First-principles data

r²SCAN predicts that orthorhombic Al$_{3}$Cu$_{2}$Fe in No. 65 has a mean Bader basin volume (Fe) of 19.5 Å³, a mean Bader basin volume (Cu) of 17.3 Å³ and a mean Bader basin volume (Al) of 7.2 Å³.
r2SCAN+rVV10 gives monoclinic InNaK$_{2}$Cl$_{4}$ in No. 10 a mean Bader basin volume (K) of 21.0 Å³, a mean Bader basin volume (Na) of 10.2 Å³, a mean Bader basin volume (In) of 29.9 Å³ and a mean Bader basin volume (Cl) of 36.8 Å³.
r²SCAN gives tetragonal CuPd$_{6}$Mg$_{2}$ in No. 136 a mean Bader basin volume (Mg) of 5.3 Å³, a mean Bader basin volume (Pd) of 18.3 Å³ and a mean Bader basin volume (Cu) of 12.1 Å³.
r2SCAN+U gives monoclinic WFrF$_{6}$ in No. 15 a mean Bader basin volume (Fr) of 40.4 Å³, a mean Bader basin volume (W) of 9.5 Å³ and a mean Bader basin volume (F) of 17.2 Å³.
r2SCAN+U gives La2CoPtO6 in P21/c a mean Bader basin volume (La) of 17.5 Å³, a mean Bader basin volume (Co) of 8.6 Å³, a mean Bader basin volume (Pt) of 12.2 Å³ and a mean Bader basin volume (O) of 11.7 Å³.
r2SCAN+U predicts that MgFeTiO4 in P41 has a mean Bader basin volume (Mg) of 5.3 Å³, a mean Bader basin volume (Fe) of 9.3 Å³, a mean Bader basin volume (Ti) of 6.8 Å³ and a mean Bader basin volume (O) of 14.0 Å³.
r²SCAN predicts that orthorhombic ZnNi$_{2}$La$_{2}$ in No. 65 has a mean Bader basin volume (La) of 23.0 Å³, a mean Bader basin volume (Ni) of 18.1 Å³ and a mean Bader basin volume (Zn) of 24.8 Å³.
r2SCAN+rVV10 gives trigonal ZrTlLiBr$_{6}$ in No. 163 a mean Bader basin volume (Li) of 3.8 Å³, a mean Bader basin volume (Tl) of 32.2 Å³, a mean Bader basin volume (Zr) of 12.8 Å³ and a mean Bader basin volume (Br) of 39.2 Å³.
r²SCAN predicts that tetragonal RuMn$_{3}$Ti$_{4}$ in No. 123 has a mean Bader basin volume (Ti) of 10.2 Å³, a mean Bader basin volume (Mn) of 17.0 Å³ and a mean Bader basin volume (Ru) of 20.0 Å³.
r²SCAN predicts that tetragonal NiCaSb in No. 109 has a mean Bader basin volume (Ca) of 14.4 Å³, a mean Bader basin volume (Ni) of 20.6 Å³ and a mean Bader basin volume (Sb) of 32.9 Å³.
r²SCAN predicts that orthorhombic PdFe$_{2}$P in No. 63 has a mean Bader basin volume (Fe) of 10.5 Å³, a mean Bader basin volume (Pd) of 16.0 Å³ and a mean Bader basin volume (P) of 13.8 Å³.
r2SCAN+rVV10 predicts that 2H-vanadium disulfide has a mean Bader basin volume (V) of 8.8 Å³ and a mean Bader basin volume (S) of 22.0 Å³.
r²SCAN predicts that monoclinic chromium(III) sulfide (Cr$_{2}$S$_{3}$) in No. 11 has a mean Bader basin volume (Cr) of 9.6 Å³ and a mean Bader basin volume (S) of 22.9 Å³.
r²SCAN gives cubic Pt$_{2}$As$_{2}$O$_{7}$ in No. 227 a mean Bader basin volume (Pt) of 12.6 Å³, a mean Bader basin volume (As) of 12.4 Å³ and a mean Bader basin volume (O) of 10.7 Å³.
r²SCAN predicts that orthorhombic Bi$_{2}$PtPd$_{8}$ in No. 71 has a mean Bader basin volume (Pd) of 16.5 Å³, a mean Bader basin volume (Pt) of 17.5 Å³ and a mean Bader basin volume (Bi) of 20.3 Å³.
r2SCAN+U predicts that Mn3O(SeO3)3 in C2/m has a mean Bader basin volume (Mn) of 8.9 Å³, a mean Bader basin volume (Se) of 16.3 Å³ and a mean Bader basin volume (O) of 14.7 Å³.